DFT results

DFT-r2SCAN predicts that ReO3-type aluminium fluoride has a highest polar longitudinal frequency of 814 cm-1. HSE06+SOC gives p-type transport in MgZn₃F₈ (space group Cm) a Seebeck coefficient at 300 K (doping 1e+18 per cm³) of 700 μV/K, a Seebeck coefficient at 300 K (doping 1e+19 per cm³) of 501 μV/K, a Seebeck coefficient at 300 K (doping 1e+20 per cm³) of 303 μV/K and a Seebeck coefficient at 300 K (doping 1e+21 per cm³) of 109 μV/K. DFT-r2SCAN gives LaZn₂ (space group Imma) a superconducting gap of 1.0 meV, a gap spread of 30 %, a London penetration depth of 75 nm, a coherence length of 37 nm, a Sommerfeld coefficient with phonon enhancement of 13 mJ/(K² mol of formula units) and a states of both spins at Fermi level of 0.93 per eV per atom. r²SCAN+SOC predicts that holes in MgO (space group Fm-3m) has a Seebeck coefficient at 900 K (doping 1e+18 per cm³) of 854 μV/K, a Seebeck coefficient at 900 K (doping 1e+19 per cm³) of 656 μV/K, a Seebeck coefficient at 900 K (doping 1e+20 per cm³) of 458 μV/K and a Seebeck coefficient at 900 K (doping 1e+21 per cm³) of 264 μV/K.